Computed values

KAlZr₂O₆ in Amm2, starting from the monoclinic Cm structure | HSE06@PBE | calculated band gap 4.8 eV
Pb₂TiSnO₆ in P4/mmm | AM05 | lowest optical phonon at the zone centre (negative if imaginary) -179.3 cm⁻¹
TiTaMo₆ in P4/mmm, under 6 GPa | rSCAN | calculated band gap 0.0 eV
CoPtNi₃Al₃ in Pm, shear strain of +6.75% between the [001] and [010] directions | GGA-PBEsol | calculated band gap 0.0 eV
K₂SrSnCl₆ in P4/mmm | LDA | mean electron mass 0.28 m_e
SnZnO₂ in Pm, under 1 GPa | rev-vdW-DF2 | volume 18 Å³/atom
VReS₄ in P3̄m1, +1.5% isotropic strain within the (0001) plane | LDA | net moment 0.0 μB/atom
CaGa4O7 in C2/c, -1% biaxial strain in the (001) plane | GGA-PBE | lattice constant a 13.14 Å | lattice constant b 9.130 Å | lattice constant c 5.715 Å | density 4.303 g/cm³ | mean distance to the nearest neighbour 1.884 Å | shortest distance from Ca to its first shell of neighbours 2.302 Å
In₂AlPSb₂ in Cm, +0.8% isotropic strain within the (001) plane | optB88-vdW | volume 31 Å³/atom
K₂TiO₃ in Immm | GGA-PBEsol | density 3.605 g/cm³ | mean distance to the nearest neighbour 2.148 Å | lattice constant a 3.035 Å | lattice constant b 4.433 Å | lattice constant c 11.92 Å | mean distance from the K site to its 6 nearest neighbours 2.654 Å; vs observed: K2TiO3 (orthorhombic, Cmcm): density 3.1 g/cm³ (298 K)
ZrTiSe4, sheet, -1% biaxial strain in its plane | GGA-PBE | density of states within about 0.2 eV of the Fermi level 0.191 states/eV per atom
GeSi2 in C2/m, -3% uniaxial strain along [100] | GGA-PBE | volume 21 Å³/atom